Simulation summary

SrHOI (P63mc), -3% biaxial strain in the (0001) plane, other dimensions held / HSE06 / calculated smallest direct gap: 4.623 eV
Ba$_4$MgS$_5$ (barium magnesium sulfide) (R-3m), in the unit cell of Ba$_4$MgSe$_5$ / DSH / calculated smallest direct gap: 3.890 eV